{"formula": "tetragonal BaGeSi", "sg": "I4_1md, No. 109", "case": "spin-orbit: if heavy", "xc": "anisotropic Eliashberg theory in r²SCAN", "anisotropic Eliashberg T_c (r2SCAN, with any spin-orbit correction) [K]": 2.0}